DFT results

crystal & system & method & remark & vibrational frequency in the harmonic approximation [cm⁻¹] & anharmonic wavenumber estimated from a Morse potential [cm⁻¹] & vibrational wavenumber in the harmonic approximation with hydrogen exchanged for deuterium [cm⁻¹] \\
\hline
α-cristobalite SiO₂(101) surface with 4.9 single silanol groups per nm² & band of the Si-H stretch of SiH bonded to two N and O (one mode per cell) at the reacting site after the step Hf-O-H* + SiH(NMe2)3 → Hf-O-SiH(NMe2)2* + HNMe2 (earlier: HfCl4 binds at O-H and loses Cl as HCl, then H2O replaces the grafted group's Cl with OH, releasing HCl (three times)), cell area 1.6 nm² & r²SCAN+rVV10 & such values missed their lab check in r2SCAN+rVV10; the product may have lower forms & 2223 & 2146 & 1600 \\